Simulation summary

RPBE gives K2MgFeF6 in C2/m a calculated E_gap of 0.51 eV.
WC gives Sr2RuPbO6 in I4/m a calculated E_gap of 0.00 eV.
PBE0 gives SnCSi14 in P-42m a calculated E_gap of 1.37 eV.
HSE06@PBE predicts that SnSi3Ge4 in P-4m2 (+0.8% uniaxial strain along [001]) has a calculated E_gap of 0.82 eV.
PBEsol0 predicts that TiSiO4 in P2 has a calculated E_gap of 6.28 eV.
HSE03 predicts that AgTaO3 in R-3c has a calculated E_gap of 3.06 eV.
GGA-PBE predicts that HfVNb2N4 in P2/m has a calculated E_gap of 0.00 eV.
HSEsol predicts that WSnS4 in P-3m1 has a calculated E_gap of 0.19 eV.
GGA-PBEsol predicts that ThCu2Ge2 in I4/mmm has a calculated E_gap of 0.00 eV.
GGA-PBE gives NbMoO5 in Amm2 (in the VMoO5 lattice) a calculated E_gap of 0.00 eV.
r2SCANh predicts that NaMnO2 (sodium manganese dioxide) in P-1 has a calculated E_gap of 3.18 eV.
GGA-PBE gives Sc3AlO6 in R3 (in the AlIn3O6 lattice) a calculated E_gap of 4.03 eV.